Simulation summary

Calculations on perovskite ZrLaO2N with r2SCAN meta-GGA yield a mean atomic volume of 14.1 Å^3/atom.
With r2SCAN meta-GGA, we obtain for Ba2Sr3GaAl5 (space group P-6m2) a 5p-projected electron count per Ba site in the occupied bands of 5.9, a Ba 5p-band center vs. EF (occupied states) of -14.20 eV, a 4s-projected electron count per Ga site in the occupied bands of 1.7, a Ga 4s-band center vs. EF (occupied states) of -5.27 eV, a 4p-projected electron count per Ga site in the occupied bands of 3.3 and a Ga 4p-band center vs. EF (occupied states) of -0.56 eV.